Calculated properties

We ran PBEsol on ordered Hf₀.₈Ti₀.₂C (R-3m) and found that its DOS near EF (about ±0.4 eV) is 0.157 states/eV per atom.